Calculated properties

With SevenNet-l3i5 (machine-learned potential), we obtain for SnAl2C2 [No. 164] a cell volume per atom of 13.5 Å3/atom.